With r2SCAN, we obtain for ZnGa2 (I4/mmm) a plasma frequency of 11.89 eV, a rms Fermi velocity of 16.1 ×10⁵ m/s, a resistivity times mean free path of 5.82 ×10⁻¹⁶ Ω m², a lowest plasma frequency of 11.61 eV, a highest plasma frequency of 12.03 eV and a resistivity times mean free path along best axis of 5.81 ×10⁻¹⁶ Ω m².

With r2SCAN+U+rVV10, we obtain for Rb3LiCr2Br9 (P-3m1) an electrons per atom (filled shells, Rb 4p) of 6.0, a band centre from the valence band top (filled shells, Rb 4p) of -10.46 eV, an electrons per atom (filled shells, Cr 3d) of 4.6, a band centre from the valence band top (filled shells, Cr 3d) of -2.85 eV, an electrons per atom (filled shells, Br 4p) of 5.6 and a band centre from the valence band top (filled shells, Br 4p) of -2.76 eV.

Calculations on NaZn2GaCl6 (C2/c) with r2SCAN+rVV10 yield an electron density of states mass of 4.0 m_e, an effective density of conduction states at 300 K of 2e+20 per cm³, a distance to the next conduction band of 0.11 eV, a hole mass of 2.6 m_e, a hole density of states mass of 5.2 m_e and an effective density of valence states at 300 K of 3e+20 per cm³.

Calculations on triclinic C7H6N4O4 (P-1) with HSE06 yield a calculated least direct gap of 2.10 eV and a calculated band gap with spin-orbit coupling of 2.04 eV.

With r2SCAN, we obtain for SrPt3Si2 (P63/mmc) a permittivity at 633 nm (ε1) of -0.82 and a permittivity at 633 nm (ε2) of 8.5.

With r2SCAN, we obtain for triclinic Ti2ON2 (P1) a mean Bader basin volume (Ti) of 7.4 Å³, a mean Bader basin volume (O) of 12.1 Å³ and a mean Bader basin volume (N) of 12.8 Å³.

With r2SCAN, we obtain for rhombohedral ZrTa2Ir2Ga2 (R-3m) a formation energy of -0.63 eV/atom.

Calculations on HfCo6Al5 (Cmmm) with r2SCAN yield a sizes of spin moments (with spin-orbit coupling, Co) of 0.79 μB.

With HSE06, we obtain for rhombohedral ZnHfO3 (R-3c) a calculated band gap of 5.25 eV.

With r2SCAN, we obtain for tetragonal BaAg8Al4 (I4/mmm) a field gradient Vzz (Ba) of 2.17 ×10²¹ V/m², a field gradient's asymmetry (Ba) of 0.00, a quadrupole coupling size (Ba) of 12.4 MHz, a highest NQR line (Ba) of 6.19 MHz, a field gradient Vzz (Al) of 0.79 ×10²¹ V/m² and a field gradient's asymmetry (Al) of 0.68.

With r2SCAN, we obtain for monoclinic CdSnGeO5 (C2/c) an electron density of states mass of 0.27 m_e, an effective density of conduction states at 300 K of 3.5e+18 per cm³, a distance to the next conduction band of 3.47 eV, a hole mass of 5.5 m_e, a hole density of states mass of 15 m_e and an effective density of valence states at 300 K of 1.5e+21 per cm³.

Calculations on orthorhombic Ba3WN4 (Pbca) with r2SCAN yield a bulk modulus of 49 GPa.

With r2SCAN, we obtain for monoclinic La3NiC4 (C2/m) an elastic constant (C44) of 52.7 GPa, an elastic constant (C55) of 35.0 GPa, an elastic constant (C66) of 7.6 GPa, an elastic constant (C15) of -30.8 GPa, an elastic constant (C25) of 3.3 GPa and an elastic constant (C35) of 12.8 GPa.

With r2SCAN, we obtain for tetragonal CaMg4Ge2 (P4_2/mnm) (remark: metallic, and in good metals electrons carry most of the heat) a bulk over shear modulus of 1.51, a longitudinal sound speed of 5.59 km/s, a transverse sound speed of 3.32 km/s, a mean sound speed of 3.67 km/s, a Debye temperature of 390 K and a minimum lattice thermal conductivity of 0.86 W/(m K).

With r2SCAN, we obtain for monoclinic Y4GaSe2S (P2/m) a colour CIELAB (L*) of 65, a colour CIELAB (a*) of 4, a colour CIELAB (b*) of 5 and a colour CIELAB (C*) of 7.

Calculations on rhombohedral ZrCo3 (R-3m) with r2SCAN yield a formation energy of -0.16 eV/atom.